Relaxed structures from a DFT study of interstitial H near the interface of HfO2 on Ga-terminated GaAs(001)

They can include metastable forms and reference structures, such as a clean host or a free molecule. Learned potentials proposed many of the starting structures, and made any amorphous part.

A periodic cell (As40Ga48H3Hf38O87, charge +1), relaxed in r2SCAN:
216
Lattice="11.3358 0 0 0 11.3358 0 0.2078 -0.655 27.7449" pbc="T T T"
Ga 5.565 8.234 0.209
Ga 8.384 0.287 0.265
Ga 3.4 10.8 0.254
Ga 11.158 3.002 0.357
Ga 5.942 2.651 0.493
Ga 2.63 5.489 0.466
Ga 0.486 8.079 0.541
Ga 8.772 5.512 0.747
As 7.229 9.728 1.532
As 4.386 1.23 1.679
As 10.01 1.343 1.743
As 4.287 6.835 1.755
As 1.705 9.761 1.761
As 1.418 4.028 1.888
As 7.229 4.114 1.943
As 10.17 7.011 1.974
Ga 5.85 11.131 3.091
Ga 0.172 11.212 3.096
Ga 2.967 2.627 3.178
Ga 5.772 5.559 3.241
Ga 2.968 8.302 3.249
Ga 8.639 8.491 3.168
Ga 8.651 2.678 3.297
Ga 0.143 5.518 3.371
As 7.199 1.231 4.603
As 1.536 1.255 4.596
As 4.357 4.101 4.602
As 7.217 7.014 4.58
As 4.401 9.777 4.577
As 10.08 9.853 4.587
As 10.024 4.109 4.711
As 1.573 6.945 4.712
Ga 8.645 -0.113 6.045
Ga 5.796 2.691 6.013
Ga 8.582 5.569 6.049
Ga 0.117 8.403 6.042
Ga 5.796 8.389 6.027
Ga 2.96 11.176 6.016
Ga 0.138 2.682 6.055
Ga 2.983 5.518 6.086
As 4.368 1.289 7.416
As 10.012 6.99 7.434
As 7.196 9.812 7.433
As 10.043 1.303 7.482
As 1.54 4.107 7.455
As 7.177 4.135 7.469
As 4.388 6.974 7.469
As 1.53 9.802 7.479
Ga 2.986 2.716 8.848
Ga 0.093 5.545 8.818
Ga 8.584 8.397 8.847
Ga 0.109 -0.11 8.913
Ga 5.778 -0.106 8.853
Ga 8.618 2.727 8.896
Ga 5.77 5.563 8.915
Ga 2.952 8.379 8.899
As 1.587 1.33 10.27
As 7.177 1.3 10.293
As 4.341 4.134 10.316
As 10.027 4.184 10.294
As 1.508 6.909 10.25
As 7.174 7.027 10.303
As 4.368 9.842 10.298
As 9.941 9.824 10.271
Ga 0.202 2.788 11.637
Ga 11.369 8.343 11.556
Ga 2.978 -0.059 11.738
Ga 5.772 2.715 11.714
Ga 8.587 5.618 11.697
Ga 8.501 -0.15 11.776
Ga 2.884 5.516 11.753
Ga 5.778 8.465 11.752
As 10.096 1.359 12.925
As 1.462 9.746 12.889
As 7.171 4.206 13.12
As 4.316 7.021 13.055
As 9.96 7.049 13.111
As 4.399 1.363 13.233
As 1.501 4.09 13.271
As 7.068 9.836 13.333
Ga 11.169 10.941 14.169
Ga 8.605 2.642 14.279
Ga 5.515 5.442 14.43
Ga 0.219 5.833 14.433
Ga 2.743 8.32 14.376
Ga 8.754 8.574 14.618
Ga 3.223 2.95 14.696
Ga 6.041 0.326 14.775
O 7.613 1.289 15.005
O 1.571 6.995 14.991
O 9.757 10.079 15.045
O 4.21 4.403 15.321
H 3.225 9.335 15.462
O 0.564 -0.097 15.852
O 9.074 3.017 16.059
O 5.89 6.07 16.124
O 3.144 1.978 16.234
O 11.041 5.518 16.244
O 8.191 7.756 16.203
O 10.815 8.165 16.442
O 5.874 0.824 16.591
O 5.387 9.128 16.741
Hf 1.296 7 17.041
O 3.334 7.282 17.024
Hf 7.859 1.564 17.107
Hf 10.456 10.21 17.051
Hf 1.648 0.915 17.198
O 0.82 2.762 17.175
Hf 4.168 5.335 17.24
Hf 10.472 3.831 17.288
Hf 6.41 7.619 17.281
O 3.404 -0.17 17.438
O 8.783 -0.098 17.427
O 2.154 5.179 17.668
Hf 9.646 7.217 17.743
O 1.515 8.983 17.714
Hf 3.632 9.244 17.774
Hf 4.564 1.573 17.945
O 4.081 3.592 18.286
O 9.195 5.237 18.273
O 11.375 0.27 18.377
O 6.574 2.298 18.569
O 9.37 2.406 18.552
O 5.243 6.393 18.603
O 7.864 7.728 18.73
O 11.448 6.924 18.773
O 10.114 9.055 18.781
O 2.525 1.618 19.05
Hf 1.977 3.611 18.96
O 11.31 4.017 19.197
O 4.862 8.861 19.359
Hf 0.718 8.827 19.624
O 5.143 0.609 19.667
O 2.545 10.028 19.835
Hf 10.197 1.171 19.944
O 2.43 7.321 20.019
Hf 9.493 4.487 20.154
Hf 4.442 7.076 20.445
Hf 6.548 1.947 20.588
Hf 8.029 8.206 20.628
O 8.292 0.817 20.657
O 11.314 10.598 20.724
O 2.322 4.457 20.778
O 7.536 3.842 20.853
Hf 4.912 10.298 20.898
Hf 1.895 0.173 20.95
O 0.713 1.811 20.96
O 5.027 5.151 20.997
O 6.86 9.754 20.993
O 8.858 6.252 21.144
O 9.876 2.78 21.195
O 6.422 7.192 21.236
O 11.061 5.148 21.483
Hf 1.45 6.291 21.493
O 0.255 7.99 21.473
O 9.18 9.417 21.717
O 3.621 0.28 21.918
O 4.999 2.659 21.89
O 4.329 8.603 21.943
Hf 6.814 5.388 21.963
O 6.056 0.356 22.141
Hf 7.987 -0.374 22.434
Hf 0.178 3.216 22.359
Hf 3.882 4.272 22.45
O 3.288 6.353 22.38
Hf 11.001 9.719 22.669
O 1.554 10.447 22.706
H 8.399 2.445 23.128
Hf 10.002 6.23 23.075
O 2.018 3.704 23.202
O 9.901 0.074 23.257
Hf 4.609 1.215 23.432
O 7.657 1.877 23.393
O 7.939 6.296 23.436
O 9.999 4.174 23.501
O 0.715 6.316 23.51
O 5.53 5.119 23.62
Hf 4.105 7.712 23.774
O 10.103 8.207 23.796
O 0.287 2.055 24.002
O 7.61 10.091 24.174
O 4.161 3.097 24.318
O 4.332 9.872 24.269
O 2.801 0.972 24.472
O 2.347 8.217 24.626
O 5.912 7.837 24.655
Hf 2.318 10.294 24.725
O 0.196 10.128 24.845
O 5.84 0.651 24.97
O 3.437 5.961 25.03
Hf 10.655 0.663 25.135
Hf 2.015 2.808 25.104
O 9.674 6.106 25.29
Hf 6.049 9.788 25.294
O 7.766 4.178 25.395
Hf 1.488 6.411 25.395
Hf 7.524 6.405 25.384
Hf 7.281 2.093 25.488
Hf 9.946 4.102 25.525
O 0.703 4.459 25.526
O 9.287 2.043 25.6
Hf 4.86 4.557 25.651
Hf 9.943 8.724 25.691
O 8.077 8.169 26.197
O 0.662 1.713 26.454
O 11.474 7.782 26.524
O 9.61 10.609 26.472
O 3.201 3.842 26.639
O 5.889 6.093 26.648
O 2.562 10.536 26.62
O 5.81 2.98 26.671
O 5.096 9.178 27.154
O 7.376 0.878 27.269
H 8.259 5.753 27.409
O 1.884 6.234 27.479
O 10.181 3.732 27.57

A periodic cell (As40Ga48H3Hf38O87, net moment 1 μB), relaxed in r2SCAN:
216
Lattice="11.3358 0 0 0 11.3358 0 0.2078 -0.655 27.7449" pbc="T T T"
Ga 5.561 8.236 0.206
Ga 3.393 10.802 0.241
Ga 8.377 0.283 0.265
Ga 11.147 3.002 0.359
Ga 5.937 2.65 0.495
Ga 2.619 5.488 0.472
Ga 0.484 8.083 0.542
Ga 8.765 5.516 0.749
As 7.218 9.727 1.523
As 4.376 1.227 1.67
As 10.001 1.342 1.744
As 4.278 6.832 1.758
As 1.7 9.766 1.763
As 1.399 4.029 1.885
As 7.22 4.12 1.946
As 10.164 7.019 1.969
Ga 5.846 11.137 3.078
Ga 0.162 11.211 3.105
Ga 2.967 2.64 3.164
Ga 8.633 8.501 3.16
Ga 8.642 2.678 3.301
Ga 5.76 5.561 3.252
Ga 2.961 8.304 3.251
Ga 0.133 5.524 3.366
As 7.188 1.231 4.604
As 1.535 1.264 4.588
As 4.346 4.103 4.611
As 7.214 7.02 4.576
As 4.397 9.783 4.573
As 10.068 9.854 4.594
As 10.017 4.115 4.709
As 1.565 6.945 4.712
Ga 8.639 -0.105 6.045
Ga 5.795 2.7 6.011
Ga 0.116 8.41 6.04
Ga 5.792 8.394 6.026
Ga 2.953 11.181 6.012
Ga 0.134 2.684 6.052
Ga 2.981 5.527 6.087
Ga 8.571 5.573 6.05
As 4.364 1.294 7.415
As 10.008 6.995 7.434
As 7.191 9.819 7.436
As 10.036 1.311 7.481
As 1.536 4.113 7.457
As 7.168 4.139 7.472
As 4.384 6.981 7.471
As 1.526 9.807 7.479
Ga 2.982 2.721 8.85
Ga 0.087 5.55 8.822
Ga 8.581 8.403 8.849
Ga 0.108 -0.1 8.906
Ga 5.77 -0.1 8.859
Ga 8.616 2.737 8.894
Ga 5.768 5.572 8.912
Ga 2.954 8.392 8.897
As 1.581 1.337 10.278
As 7.175 1.309 10.298
As 4.338 4.144 10.321
As 10.023 4.189 10.305
As 1.508 6.918 10.253
As 7.17 7.033 10.311
As 4.364 9.848 10.313
As 9.941 9.835 10.274
Ga 0.207 2.803 11.64
Ga 11.367 8.349 11.555
Ga 2.983 -0.04 11.739
Ga 5.767 2.721 11.716
Ga 8.589 5.63 11.699
Ga 8.493 -0.148 11.776
Ga 2.876 5.519 11.756
Ga 5.784 8.478 11.753
As 10.094 1.367 12.922
As 1.462 9.758 12.887
As 7.172 4.215 13.122
As 4.317 7.029 13.053
As 9.959 7.061 13.12
As 4.4 1.372 13.249
As 1.499 4.095 13.29
As 7.062 9.844 13.348
Ga 11.169 10.953 14.166
Ga 8.608 2.651 14.279
Ga 5.521 5.457 14.43
Ga 0.219 5.843 14.435
Ga 2.743 8.332 14.367
Ga 8.751 8.588 14.618
Ga 3.231 2.964 14.702
Ga 6.044 0.332 14.787
O 7.614 1.305 15.02
O 1.576 7.004 14.996
O 9.759 10.092 15.054
O 4.223 4.414 15.334
H 3.219 9.333 15.472
O 0.57 -0.086 15.852
O 9.077 3.03 16.065
O 5.896 6.086 16.127
O 3.152 1.998 16.249
O 8.198 7.771 16.213
O 11.04 5.536 16.255
O 10.823 8.177 16.444
O 5.881 0.833 16.608
O 5.394 9.14 16.744
Hf 1.302 7.01 17.04
O 3.342 7.289 17.037
Hf 10.463 10.22 17.049
Hf 7.861 1.578 17.112
Hf 1.653 0.926 17.196
O 0.82 2.771 17.175
Hf 4.175 5.344 17.243
Hf 10.475 3.845 17.287
Hf 6.415 7.63 17.287
O 3.407 -0.159 17.439
O 8.795 -0.078 17.443
O 2.158 5.185 17.663
Hf 9.653 7.227 17.742
O 1.52 8.993 17.714
Hf 3.638 9.254 17.771
Hf 4.567 1.585 17.95
O 4.085 3.605 18.297
O 9.194 5.247 18.276
O 11.383 0.282 18.379
O 6.575 2.312 18.578
O 9.37 2.426 18.561
O 5.255 6.397 18.609
O 7.87 7.736 18.738
O 11.454 6.932 18.775
O 10.122 9.064 18.777
Hf 1.98 3.619 18.956
O 2.527 1.628 19.053
O 11.314 4.029 19.197
O 4.864 8.863 19.358
Hf 0.722 8.831 19.622
O 5.146 0.611 19.668
O 2.551 10.033 19.836
Hf 10.193 1.172 19.94
O 2.431 7.324 20.019
Hf 9.492 4.485 20.152
Hf 4.441 7.077 20.444
Hf 6.547 1.948 20.593
Hf 8.025 8.202 20.637
O 8.289 0.815 20.654
O 11.314 10.6 20.72
O 2.32 4.46 20.776
Hf 1.892 0.178 20.947
O 7.535 3.842 20.856
Hf 4.909 10.3 20.898
O 0.708 1.813 20.957
O 5.023 5.15 20.994
O 6.856 9.752 20.998
O 8.854 6.25 21.145
O 9.874 2.779 21.194
O 6.417 7.191 21.244
O 11.058 5.148 21.482
Hf 1.446 6.293 21.491
O 0.258 7.994 21.47
O 9.179 9.42 21.711
O 3.618 0.284 21.915
O 4.996 2.659 21.889
O 4.323 8.604 21.941
Hf 6.81 5.384 21.965
O 6.052 0.355 22.142
Hf 7.985 -0.373 22.436
Hf 0.175 3.215 22.36
Hf 3.879 4.272 22.45
O 3.286 6.353 22.375
Hf 10.999 9.72 22.666
O 1.551 10.45 22.7
H 8.401 2.438 23.132
Hf 9.998 6.224 23.078
O 2.015 3.704 23.199
O 9.9 0.075 23.251
Hf 4.605 1.214 23.434
O 7.654 1.872 23.385
O 7.935 6.289 23.436
O 9.998 4.168 23.498
O 0.713 6.315 23.505
O 5.525 5.112 23.615
Hf 4.1 7.709 23.773
O 10.099 8.205 23.788
O 0.29 2.048 23.995
O 7.612 10.09 24.173
O 4.154 3.093 24.313
O 4.327 9.87 24.266
O 2.799 0.969 24.471
O 5.909 7.834 24.645
O 2.342 8.214 24.622
Hf 2.313 10.291 24.721
O 0.191 10.123 24.832
O 5.836 0.647 24.966
O 3.43 5.959 25.021
Hf 10.655 0.66 25.137
Hf 2.009 2.806 25.104
O 9.676 6.101 25.282
Hf 6.046 9.781 25.291
O 7.769 4.171 25.39
Hf 1.483 6.408 25.396
Hf 7.521 6.397 25.387
Hf 7.276 2.089 25.489
Hf 9.939 4.096 25.526
O 0.699 4.456 25.521
O 9.285 2.039 25.583
Hf 4.852 4.551 25.652
Hf 9.942 8.724 25.685
O 8.079 8.164 26.183
O 0.655 1.714 26.449
O 11.472 7.782 26.517
O 9.612 10.609 26.467
O 3.191 3.841 26.636
O 5.883 6.076 26.63
O 2.534 10.532 26.615
O 5.804 2.977 26.664
O 5.087 9.178 27.132
O 7.384 0.892 27.262
H 8.255 5.746 27.395
O 1.882 6.236 27.473
O 10.163 3.727 27.563

A periodic cell (As40Ga48H3Hf38O87, charge -1), relaxed in r2SCAN:
216
Lattice="11.3358 0 0 0 11.3358 0 0.2078 -0.655 27.7449" pbc="T T T"
Ga 3.423 10.896 0.058
Ga 5.577 8.388 0.178
Ga 8.365 0.456 0.284
Ga 5.936 2.743 0.44
Ga 11.075 3.095 0.372
Ga 2.5 5.62 0.425
Ga 0.369 8.254 0.514
Ga 8.693 5.628 0.735
As 7.211 9.847 1.537
As 4.34 1.317 1.601
As 4.224 6.96 1.701
As 1.684 9.901 1.689
As 9.961 1.462 1.812
As 1.355 4.133 1.885
As 7.162 4.219 1.939
As 10.124 7.098 1.978
Ga 5.786 11.225 3.047
Ga 0.147 -0.047 3.07
Ga 2.923 2.702 3.119
Ga 5.683 5.664 3.198
Ga 2.897 8.407 3.186
Ga 8.591 8.57 3.158
Ga 8.579 2.792 3.311
Ga 0.094 5.612 3.37
As 4.347 9.851 4.55
As 1.503 1.332 4.578
As 7.138 1.305 4.595
As 4.306 4.169 4.576
As 7.157 7.084 4.567
As 10.049 9.922 4.576
As 9.976 4.199 4.721
As 1.54 7.033 4.699
Ga 2.914 -0.098 5.995
Ga 8.597 -0.054 6.017
Ga 0.091 2.739 6.035
Ga 5.738 2.755 5.996
Ga 8.521 5.64 6.044
Ga 0.071 8.463 6.031
Ga 5.738 8.456 6.004
Ga 2.936 5.578 6.059
As 4.325 1.334 7.408
As 1.502 4.153 7.439
As 9.97 7.04 7.432
As 7.159 9.858 7.418
As 10.002 1.344 7.469
As 7.133 4.18 7.466
As 4.348 7.019 7.46
As 1.489 9.852 7.475
Ga 5.74 -0.068 8.838
Ga 2.936 2.747 8.837
Ga 11.384 5.572 8.803
Ga 8.537 8.433 8.843
Ga 11.391 -0.081 8.91
Ga 8.575 2.755 8.886
Ga 5.729 5.6 8.909
Ga 2.903 8.411 8.889
As 1.467 6.922 10.242
As 7.143 1.317 10.294
As 1.542 1.351 10.265
As 4.306 4.152 10.303
As 9.997 4.197 10.287
As 7.149 7.042 10.309
As 9.897 9.838 10.285
As 4.345 9.855 10.28
Ga 11.315 8.326 11.565
Ga 2.943 -0.057 11.709
Ga 5.736 2.734 11.71
Ga 0.161 2.798 11.65
Ga 2.847 5.518 11.743
Ga 8.569 5.619 11.705
Ga 8.442 -0.155 11.796
Ga 5.737 8.466 11.752
As 10.05 1.352 12.927
As 1.466 9.706 12.852
As 4.289 7.003 13.046
As 7.14 4.218 13.127
As 4.351 1.369 13.202
As 9.93 7.021 13.152
As 1.476 4.106 13.269
As 7.003 9.816 13.362
Ga 11.146 10.886 14.084
Ga 8.528 2.607 14.281
Ga 2.73 8.295 14.391
Ga 5.515 5.48 14.47
Ga 0.207 5.818 14.501
Ga 3.214 2.97 14.678
Ga 8.663 8.511 14.669
Ga 5.927 0.31 14.788
O 9.792 9.951 14.95
O 7.515 1.249 14.96
O 1.594 6.954 15.049
O 4.241 4.385 15.321
H 3.297 9.268 15.448
O 0.577 -0.18 15.746
O 8.981 2.939 16.067
O 3.102 1.955 16.169
O 5.876 6.1 16.174
O 11.025 5.404 16.264
O 8.165 7.781 16.32
O 10.844 8.061 16.45
O 5.798 0.773 16.608
O 5.386 9.127 16.926
Hf 10.475 10.115 16.964
Hf 1.66 0.861 17.058
Hf 7.823 1.4 17.079
O 0.734 2.698 17.113
Hf 1.337 6.969 17.114
O 8.751 -0.258 17.211
O 3.391 7.25 17.171
Hf 10.374 3.745 17.295
Hf 4.202 5.26 17.276
O 3.352 -0.251 17.372
Hf 6.371 7.591 17.462
O 2.17 5.097 17.572
O 1.558 8.956 17.745
Hf 9.674 7.229 17.837
Hf 3.635 9.21 17.992
Hf 4.539 1.406 18.103
O 11.377 0.196 18.22
O 4.09 3.473 18.264
O 9.215 5.226 18.304
O 9.191 2.242 18.572
O 6.57 1.892 18.722
O 5.296 6.153 18.711
O 10.194 9.057 18.727
Hf 1.94 3.558 18.847
O 0.156 6.871 18.829
O 7.885 7.697 18.848
O 2.439 1.568 18.968
O 11.27 3.86 19.175
O 4.975 8.582 19.451
O 4.615 0.259 19.747
Hf 0.788 8.921 19.676
Hf 10.581 1.005 19.918
O 2.55 7.303 20.029
O 2.608 10.017 19.951
Hf 9.625 4.661 20.203
Hf 7.661 2.043 20.408
O 8.799 0.388 20.546
O 2.315 4.551 20.567
Hf 4.527 6.812 20.584
O 11.364 10.589 20.655
Hf 7.977 8.035 20.786
O 7.729 4.064 20.877
O 6.965 9.798 20.925
Hf 2.519 0.451 21.016
O 0.848 1.759 21.049
Hf 5.041 10.028 20.967
O 9.764 2.695 21.068
O 9.287 6.495 21.076
O 5.073 4.812 21.282
O 6.491 6.864 21.354
O 11.186 5.038 21.51
Hf 1.469 6.347 21.486
O 0.419 8.099 21.51
O 3.663 2.188 21.688
O 9.191 9.283 21.843
O 6.704 1.103 21.91
O 4.438 8.378 22.018
Hf 3.463 4.066 22.228
O 4.103 -0.141 22.331
Hf 8.068 -0.472 22.443
Hf 11.309 3.059 22.425
Hf 6.711 4.971 22.438
O 3.267 6.229 22.414
Hf 11.109 9.857 22.645
O 1.637 10.762 22.627
O 9.965 0.254 23.066
Hf 10.082 6.306 23.076
O 1.689 3.84 23.174
H 6.33 10.177 23.177
O 8.029 6.228 23.341
Hf 4.81 1.464 23.38
O 9.96 4.209 23.505
O 0.743 6.34 23.492
O 6.42 3.096 23.563
O 10.282 8.258 23.808
Hf 4.204 7.648 23.908
O 0.388 1.977 24.046
O 5.576 5.652 24.051
O 3.954 3.449 24.199
O 2.267 8.314 24.439
O 3.064 1.144 24.512
O 6.179 7.989 24.483
O 4.37 9.679 24.528
O 8.267 10.253 24.472
Hf 2.495 10.426 24.572
O 0.205 10.297 24.724
O 6.054 0.699 24.808
Hf 10.576 0.714 25.131
Hf 1.963 2.94 25.074
Hf 6.355 9.854 25.13
O 9.168 2.165 25.274
Hf 7.181 2.399 25.348
O 3.345 6.19 25.27
O 9.676 6.208 25.268
Hf 7.47 6.492 25.307
Hf 1.365 6.672 25.38
Hf 9.95 4.218 25.532
O 7.811 4.393 25.548
O 0.67 4.584 25.556
Hf 9.812 8.947 25.608
Hf 4.747 4.738 25.699
O 8.019 8.282 26.216
O 0.519 1.847 26.461
O 11.38 7.992 26.51
O 2.467 10.62 26.52
O 5.736 3.096 26.638
O 9.775 -0.585 26.652
O 3.107 3.905 26.668
O 5.877 6.271 26.676
O 5.173 9.321 27.099
O 7.397 1.04 27.247
H 8.206 5.966 27.496
O 1.731 6.36 27.491
O 10.04 3.769 27.575

A periodic cell (As40Ga48H3Hf38O87, charge -1), relaxed in r2SCAN:
216
Lattice="11.3358 0 0 0 11.3358 0 0.2078 -0.655 27.7449" pbc="T T T"
Ga 8.284 0.128 0.223
Ga 5.931 2.462 0.2
Ga 5.506 8.301 0.209
Ga 3.319 10.82 0.223
Ga 11.168 2.924 0.398
Ga 2.577 5.521 0.414
Ga 0.438 8.106 0.557
Ga 8.771 5.401 0.821
As 4.357 1.239 1.637
As 7.199 9.65 1.584
As 9.924 1.27 1.714
As 4.253 6.829 1.738
As 7.139 3.97 1.824
As 1.658 9.771 1.778
As 1.42 4.025 1.878
As 10.137 6.98 1.989
Ga 5.813 11.119 3.053
Ga 0.103 11.186 3.09
Ga 2.959 2.614 3.154
Ga 5.729 5.481 3.158
Ga 2.934 8.279 3.228
Ga 8.597 8.423 3.203
Ga 8.597 2.633 3.254
Ga 0.129 5.486 3.367
As 1.507 1.23 4.571
As 7.167 1.192 4.599
As 4.34 4.067 4.601
As 7.174 6.917 4.566
As 4.372 9.753 4.56
As 10.048 9.806 4.602
As 9.987 4.062 4.681
As 1.553 6.918 4.715
Ga 0.109 2.642 6.035
Ga 5.776 2.652 6.009
Ga 8.56 5.509 6.045
Ga 5.766 8.34 6
Ga 2.927 11.144 5.998
Ga 8.612 11.182 6.041
Ga 2.967 5.486 6.078
Ga 0.092 8.361 6.05
As 4.347 1.244 7.41
As 1.517 4.067 7.442
As 9.988 6.938 7.437
As 7.174 9.757 7.425
As 10.022 1.257 7.479
As 7.165 4.081 7.48
As 4.368 6.938 7.473
As 1.512 9.764 7.482
Ga 2.968 2.676 8.837
Ga 0.078 5.497 8.823
Ga 0.082 -0.16 8.919
Ga 5.761 -0.152 8.85
Ga 8.607 2.671 8.912
Ga 5.768 5.529 8.913
Ga 2.93 8.341 8.912
Ga 8.563 8.348 8.854
As 7.167 1.24 10.311
As 1.569 1.287 10.258
As 4.336 4.097 10.297
As 10.016 4.137 10.307
As 1.483 6.865 10.265
As 7.168 6.981 10.325
As 4.37 9.79 10.305
As 9.925 9.763 10.291
Ga 0.202 2.742 11.648
Ga 11.33 8.271 11.609
Ga 2.963 -0.103 11.715
Ga 5.768 2.692 11.712
Ga 2.897 5.48 11.746
Ga 8.59 5.574 11.731
Ga 8.479 -0.229 11.815
Ga 5.772 8.417 11.79
As 10.088 1.302 12.92
As 1.486 9.673 12.871
As 7.15 4.194 13.146
As 4.313 6.967 13.084
As 4.377 1.334 13.185
As 1.522 4.073 13.248
As 9.938 6.966 13.205
As 7.082 9.726 13.403
Ga 11.159 10.841 14.111
Ga 8.6 2.614 14.258
Ga 2.747 8.27 14.423
Ga 5.559 5.483 14.543
Ga 0.267 5.777 14.498
Ga 6.002 0.266 14.698
Ga 3.255 2.963 14.654
Ga 8.717 8.416 14.839
O 7.582 1.235 14.892
O 9.836 9.881 14.996
O 1.546 7.009 15.082
O 4.253 4.381 15.334
H 3.311 9.284 15.448
O 0.555 -0.154 15.771
O 9.033 2.951 16.052
O 3.085 1.989 16.16
O 11.134 5.349 16.243
O 5.88 6.103 16.246
O 5.813 0.78 16.484
O 8.16 7.793 16.51
O 10.747 8.029 16.632
O 5.405 9.084 16.828
Hf 7.823 1.424 16.999
Hf 10.48 10.148 17.017
Hf 1.625 0.917 17.072
O 3.34 7.257 17.141
O 8.749 -0.233 17.203
O 0.74 2.764 17.197
Hf 1.27 6.98 17.171
O 3.308 -0.227 17.264
Hf 10.361 3.833 17.33
Hf 4.149 5.263 17.291
Hf 6.35 7.605 17.589
O 2.126 5.138 17.695
O 1.558 9.011 17.74
Hf 3.668 9.24 17.841
Hf 4.536 1.415 17.954
O 11.329 0.305 18.221
Hf 9.624 7.377 18.172
O 4.014 3.478 18.276
O 9.243 5.329 18.328
O 6.535 2.036 18.535
O 9.132 2.301 18.573
O 5.232 6.112 18.734
Hf 1.916 3.549 18.926
O 10.287 9.226 18.859
O 2.449 1.534 18.989
O 0.197 6.958 18.959
O 7.798 7.948 19.043
O 11.178 3.825 19.255
O 4.945 8.53 19.337
O 4.958 0.091 19.357
Hf 0.88 9.035 19.698
Hf 10.546 1.215 19.873
O 2.511 7.413 20.049
O 2.71 10.121 19.985
Hf 7.56 2.151 20.248
Hf 9.527 4.727 20.283
O 8.793 0.509 20.471
O 7.525 4.137 20.515
O 2.249 4.662 20.595
Hf 4.45 6.804 20.568
O 0.229 10.835 20.691
O 9.439 6.732 20.836
Hf 4.896 10.051 20.771
O 0.793 1.967 21.043
Hf 7.959 8.082 21.04
Hf 2.285 0.484 21.098
O 9.647 2.789 21.199
O 6.405 6.851 21.226
O 5.028 4.833 21.309
O 6.767 9.744 21.354
Hf 1.393 6.458 21.484
O 11.13 5.091 21.605
O 0.499 8.291 21.556
O 3.489 2.265 21.661
O 9.258 9.518 21.695
O 6.622 1.166 21.79
O 4.407 8.409 21.989
O 4.09 -0.046 22.12
Hf 3.41 4.158 22.235
H 8.774 4.924 22.172
Hf 8.055 -0.304 22.312
Hf 6.791 5.12 22.305
O 3.182 6.296 22.421
Hf 11.261 3.149 22.506
Hf 11.081 9.938 22.66
O 1.625 -0.498 22.765
Hf 9.989 6.263 23.082
O 9.868 0.285 23.229
Hf 4.776 1.522 23.207
O 7.966 6.804 23.164
O 6.459 3.218 23.287
O 1.669 3.906 23.292
O 0.674 6.485 23.525
O 10.19 8.366 23.716
O 10.088 4.248 23.774
Hf 4.213 7.777 23.884
O 0.394 1.958 24.047
O 5.648 5.82 23.975
O 4.042 3.479 24.14
O 7.643 10.321 24.135
O 3.048 1.202 24.483
O 4.391 9.98 24.472
O 2.367 8.388 24.566
O 5.988 0.918 24.702
O 6.001 8.2 24.745
Hf 2.443 10.498 24.703
O 0.189 10.294 24.794
Hf 7.207 2.596 25.025
Hf 1.993 2.903 25.076
Hf 10.55 0.761 25.182
O 7.724 4.581 25.235
O 3.425 6.178 25.208
O 9.603 6.398 25.229
Hf 7.389 6.737 25.173
O 9.138 2.248 25.434
Hf 1.461 6.601 25.38
Hf 6.179 10.157 25.406
Hf 4.846 4.778 25.612
Hf 9.976 8.795 25.61
Hf 9.895 4.412 25.737
O 0.631 4.664 25.688
O 8.089 8.393 26.191
O 0.612 1.774 26.458
O 5.91 3.041 26.525
O 11.49 7.887 26.54
O 9.647 10.668 26.503
O 2.477 -0.629 26.638
O 3.221 3.899 26.614
O 5.967 6.247 26.684
O 7.037 0.329 27.124
O 5.01 9.226 27.222
H 8.541 5.522 27.263
O 1.88 6.327 27.515
O 10.171 3.614 27.652
